When CsDyCdTe₃ [Cmcm, orthorhombic] is calculated with r2SCAN+rVV10, quasi-harmonic to first order, the (∂P/∂T)_V at 300 K (r2SCAN) is 1.27 MPa/K, the r2SCAN Grüneisen parameter γ at 300 K is 1.15 and the r²SCAN orientation-averaged coefficient of linear thermal expansion at 300 K is 20.6 10⁻⁶/K.

We ran r2SCAN+rVV10, quasi-harmonic to first order on tellurium-I and found that its (∂P/∂T)_V at 300 K (r2SCAN) is 1.21 MPa/K, its r2SCAN Grüneisen parameter γ at 300 K is 1.02, its r²SCAN orientation-averaged coefficient of linear thermal expansion at 300 K is 20.1 10⁻⁶/K, its r2SCAN a-axis CTE at 300 K is 30.8 10⁻⁶/K, its αb (300 K, r2SCAN) is 30.8 10⁻⁶/K and its thermal expansion coefficient along the c axis at 300 K calculated with r2SCAN is -1.3 10⁻⁶/K. As measured, it has a Grüneisen parameter of 1.28 (298 K), a linear thermal expansion coefficient of 17 10⁻⁶/K (273 to 373 K, mean linear), a linear thermal expansion coefficient of 27.5 10⁻⁶/K (in the basal plane) and a linear thermal expansion coefficient of -1.6 10⁻⁶/K (trigonal, single crystal, along c, 293 to 373 K).

When CsDyZnTe₃ [Cmcm, orthorhombic] is calculated with r2SCAN+rVV10, quasi-harmonic to first order, the (∂P/∂T)_V at 300 K (r2SCAN) is 1.28 MPa/K, the r2SCAN Grüneisen parameter γ at 300 K is 1.12 and the r²SCAN orientation-averaged coefficient of linear thermal expansion at 300 K is 19.8 10⁻⁶/K.